CoGe4Mn [I4/m], (102) facet | r²SCAN | work function 4.4 eV
O4Sr2 [Cmcm], (111) facet | r²SCAN | work function 4.6 eV
FeMn [Pmmn], (010) facet | r²SCAN | work function 4.1 eV
N5V4 [I4/m], (130) facet | r²SCAN | work function 4.3 eV
As12Ba3Co4Fe8K3 [Cmmm], (001) facet | r²SCAN | work function 1.4 eV
NiPd2Zn [I4/mmm], (100) facet | r²SCAN | work function 4.5 eV
C2Re2Ta [R-3m], (10-11) facet | r²SCAN | work function 4.9 eV
NaS2V [I-42d], (102) facet | r²SCAN | work function 4.3 eV